Simulation summary

formula	space group	system	theory	remark	result
cubic diamond (C)	-	Ge(C)–C(i) center, charge +1, spin 1/2, about C1 symmetry, nucleus: C with 4 C at 1.47 to 1.58 Å, 2.24 Å from the atom with the most spin, mean of 2 alike	HSE06	-	smallest-magnitude principal value of the ¹³C hyperfine tensor 22.8 MHz; intermediate-magnitude principal value of the ¹³C hyperfine tensor 23.6 MHz; principal ¹³C hyperfine coupling constant of largest magnitude 32.9 MHz; core contribution to A_iso(¹³C) -2.12 MHz
wet-etch step in which H3PO4 cleaves the Si-O bond of Si(CH2OH)(OH)2-OSiH3, a cluster representing a low-κ film or a silane monolayer, in aqueous solution	-	3 added explicit waters, c(etchant) = 1 mol/L, associative path instead of the lowest path located	PBE0-D3(BJ)/SMD//B3LYP-D4	this method missed its lab check	Gibbs energy of activation at 25 °C taken as the largest increase from the reactants or any preceding minimum 67.4 kJ mol⁻¹
excess hydrogen atom in a-Ru70Ta30	-	ensemble average over cells, strongest binding site half occupied when equilibrated with ideal H2 gas	PBEsol on rescaled r2SCAN geometries	the same calculation in r2SCAN missed its lab check on diffusion barriers; a learned potential made the glass	base-10 logarithm of the gas pressure in bar at 25 °C -7.6; base-10 logarithm of the gas pressure in bar at 100 °C -4.8; base-10 logarithm of the gas pressure in bar at 400 °C 0.3
reaction MoHCp2* → MoCp2* + H* on Si-terminated hexagonal MoSi2(10-11)	-	-	harmonic transition-state theory on optB88-vdW//rev-vdW-DF2	the same calculation in rev-vdW-DF2 missed its lab check on barriers; the surface itself rearranges	log10 of the rate constant of the forward reaction in s⁻¹ at 200 °C 10.1; log10 of the rate constant of the forward reaction in s⁻¹ at 300 °C 10.7; log10 of the rate constant of the forward reaction in s⁻¹ at 400 °C 11.1; common logarithm of the rate constant of the back reaction in s⁻¹ per site, at 300 °C and unit coverages 4.0
AlN	-	C(N)–Mg(Al) center, charge 0, spin 1, about Cs symmetry, nucleus: N with 4 Al at 1.89 to 1.90 Å, 2.94 Å from the atom with the most spin	PBEsol on HSE06 geometries	the ground state is unsure	isotropic hyperfine parameter A_iso of ¹⁴N 1.98 MHz; ¹⁴N anisotropic hyperfine constant b (A∥ = a + 2b) 1.33 MHz; e²Qq/h (¹⁴N) 0.16 MHz; Voronoi atomic spin population ρ 0.048 electrons
pre-reactive complex for gas-phase ligand exchange between ScBr3 and SiH2Cl2 to form ScHBr2 and SiHBrCl2	-	in the singlet electronic state	ωB97X-D3(BJ)	-	d(Si–Br) for the bond formed by the reaction 3.43 Å; Mayer bond order (MBO) of the Si–Br bond created during the reaction 0.07
amorphous In-Zn mixed oxide with a molar In-to-Zn ratio of 2:1	-	O atom (bonded to 4 In at 2.12 to 2.26 Å), no defects, quench #7	HSE06 on r2SCAN geometries	such values missed their lab check; a learned potential made the glass	¹⁷O NMR quadrupolar coupling parameter C_Q -0.76 MHz
clean Ge(100)-p(2×2) with buckled dimers	-	reaction BCl3 → BCl2* + Cl* (dissociative adsorption), periodic surface cell, 1.28 nm²	HSE06-D3(BJ)//r2SCAN+rVV10	r2SCAN+rVV10 missed its lab check on barriers; a barrierless path may exist	activation energy with respect to the adsorbed reactant 0.01 eV; saddle-point energy relative to the separated reactants -1.07 eV; activation energy of the reverse reaction 0.32 eV
amorphous In-Ga-Zn oxide (In:Ga:Zn = 1:3:2)	-	Ga atom (bonded to 5 O at 1.86 to 2.02 Å), defect-free, quenched sample 6	HSE06 on r2SCAN geometries	such values missed their lab check; a learned potential made the glass	⁷¹Ga QCC (C_Q) -8.0 MHz
hexagonal 2H-MoS2 (P63/mmc) with Mo sites 4.17% occupied by Re (7.7×10²⁰ dopants/cm³)	-	bulk layered structure, periodically repeated neutral impurities, r2SCAN+rVV10 lattice of the pure host, spin-orbit coupling not included	TASK on r2SCAN+rVV10 geometries	not checked against measurements	ratio of free-electron concentration to dopant concentration 1
hydroxylated α-Al2O3(0001) (15.3 bridging OH/nm²)	-	band of the rock of CH3 bonded to Si (mixed with the antisymmetric Si-C stretch of CH3 bonded to Si; the 3rd highest in wavenumber of 3 such; 2 modes per cell) at the reacting site before the step O-SiMe3* + TiCl4 → O-TiCl3* + SiMe3Cl (earlier: SiMe3(NMe2) binds at O-H and loses NMe2 as HNMe2), supercell cross-section 1.4 nm²	rev-vdW-DF2	such values missed their lab check in r2SCAN+rVV10	intensity-weighted centroid of the harmonic frequencies 645 cm⁻¹
a-SiO2 terminated by OSi(CH3)3 (2.1 nm⁻²) and OH (2.1 nm⁻²)	-	surface O atom (bonded to H and Si, and to Mo of the adsorbate; donating an H bond to O; 3.0 Å below the adsorbate-free surface's top heavy atom) beside intact adsorbed MoF6, adsorbate coverage of 0.69 per nm²	r2SCAN+rVV10	one small patch, and a learned potential made the glass; the surface is metastable, as it has a lower form; at best metastable, as a reacted form is lower	interatomic distance between bonded O and H atoms 1.01 Å; interatomic distance between bonded O and Si atoms 1.66 Å; O–Mo(ads) bond length 2.20 Å; H···O hydrogen-bond length (as donor) 1.60 Å
amorphous In-Ga mixed oxide with a molar In-to-Ga ratio of 1:1	-	O atom (bonded to 1 In and 2 Ga; 3.61 Å from the defect) at interstitial H (charge +1; as a hydroxyl; nearest metals Ga at 2.4 Å, Ga at 2.5 Å, Ga at 2.5 Å, Ga at 2.6 Å and In at 3.2 Å)	LAK on r2SCAN geometries	such values missed their lab check; a learned potential made the glass; the sign means little, as η is near 1	¹⁷O NMR quadrupolar coupling parameter C_Q 4.81 MHz
Al2O3/Al0.25Ga0.75N(0001)	-	interstitial H (charge +1; 5.4 Å into the Al0.25Ga0.75N from the interface at the N face (000-1) of Al0.25Ga0.75N; nearest its centre are H at 0.0 Å, N at 1.0 Å and Ga at 1.9 Å) in a stack	PBEsol on HSE06 geometries	atoms' shifts narrowly missed their lab check; one small model of the interface; the glass has partly ordered	defect-induced N 1s XPS binding energy shift in the initial-state approximation for the one atom of the lower-valued of 2 types located 3.0 Å from the center of the defect 0.35 eV; defect-induced initial-state N 1s binding-energy shift for one atom 3.0 Å from the defect center (higher-valued of 2 site types at that distance) 0.65 eV; initial-state contribution to the defect-induced N 1s binding-energy shift of an atom 3.1 Å from the defect's center 0.37 eV; mean defect-induced chemical shift of the gallium 2p binding energy (initial state, 2 atoms at 3.2 Å from the defect centre) 0.40 eV; initial-state contribution to the defect-induced N 1s binding-energy shift of an atom 3.2 Å from the defect's center 0.34 eV; initial-state contribution to the defect-induced N 1s binding-energy shift of an atom 3.3 Å from the defect's center 0.36 eV
Pd adatom at a close-packed Cu(100) step	-	-	transition-state theory on r2SCAN+rVV10	this method missed its lab check on barriers	Γ_hop per path on the terrace at 25 °C 0.95 s⁻¹; Γ_hop per path on the terrace at 100 °C 310 s⁻¹; Γ_hop per path on the terrace at 250 °C 230000 s⁻¹; Γ_hop per path on the terrace at 400 °C 8.8e+06 s⁻¹
Cl diffusion toward the bulk at the Al-terminated Al3Ti(110) surface	-	1.4 chlorine atoms per square nanometre, from its most stable site on the surface to its most stable site 2.15 to 5 Å down	BEEF-vdW on rescaled rev-vdW-DF2 geometries	not checked against measurements; the saddle leads to a state with a displaced host atom	Ea (overall, without ZPE) 5.91 eV
interstitial O near the a-Al2O3/a-InGaZn4O7 interface	-	z = 5.1 Å into a-Al2O3 (z = 0 at interface 1), nearest bonded atoms 3 Al at q = 0 and 3 Al at q = -2	HSE06	one site in one model; the defect moves or rebonds away from this site; this method missed its lab check; includes rebonding	ΔQ = (Σ mi ΔR_i²)^½ between charge states 0 and -1 17.5 amu^½ Å
fourth intermediate in the aqueous cleavage of the Si-Ge bond of SiF3-Ge(SiH3)3 (a cluster model of SiGe) by F⁻	-	3 further explicit waters, etchant at 1 mol/L, associative path; at this point: with the bond broken and a new group on the center	ωB97M-V/SMD//B3LYP-D4	-	IAO net charge q(Si) of the central atom 2.06 e; IAO atomic charge on the departing Ge atom -0.59 e; Si-O WBO (newly formed bond) 0.67
baddeleyite (ZrO2)	-	La(Zr)–N(O) center, energetically preferred configuration in each charge state	r²SCAN	not checked against measurements	ΔV_rel (q = +3, EF = EV) 21.3 Å^3; relaxation volume in charge state +3 with the Fermi level at the conduction band minimum 21.7 Å^3
clean MgO(100) surface	-	ligand transfer O* + CF4 → O-CF3* + F*, which hands F to a top Mg atom (originally bonded to 5 O), 1.41 nm^2 surface supercell	r2SCAN+rVV10	not checked against measurements	ΔE_ads before reaction (negative if bound) -0.27 eV; reaction energy with the separated reactants as the zero of energy -0.64 eV
rearranged OH-terminated amorphous Ta2O5 with 0.8 OH/nm² replaced by Br	-	1.27 nm^2 surface supercell	r2SCAN+rVV10	one patch of a glass that a learned potential made; the starting surface has a lower form	modification-induced vacuum level shift, measured against the potential deep inside the slab 0.24 eV
(Sr, Ta) co-doped monoclinic HfO2 (P21/c) with 3.12% Sr and 6.25% Ta on the cation sites	-	zero pressure, one Hf29Ta2SrO64 SQS	LDA	not checked against measurements	total energy difference with respect to the polar Pca2_1 polymorph -43.4 meV per formula unit
amorphous multicomponent oxide with In, Ga and Zn cations in a mole ratio of 3:1:2	-	O atom (neighbours Ga at 1.88 Å (which has 4 O), Zn at 1.94 Å (4 O), In at 2.13 Å (5 O), In at 2.39 Å (6 O)), pristine structure from quench run 5, 1 eV line broadening, absolute energy scale set by the measured peak of ZnO	r2SCAN with half a core hole	such values missed their lab check; a learned potential made the glass	X-ray absorption onset E_onset at the O K edge (0.25 Mb criterion) 532.23 eV; intensity-weighted mean energy of the O K-edge absorption (528–548 eV) 539.09 eV; O K-edge XAS peak position (1st of 2 peaks) 534.9 eV; energy of the 2nd of 2 peaks in the O K-edge XANES 537.9 eV
ferroelectric LiNbO3	R3c	Ag(Li) defect	DD-RSH-CAM	a less sure level; less sure for a partly filled d or f shell; a charge may not be stable	(2+/1+) double donor level above the valence band 2.08 eV; (2+/1+) double donor level below the conduction band 4.11 eV; (1+/0) donor level above the valence band 2.30 eV; (1+/0) donor level below the conduction band 3.90 eV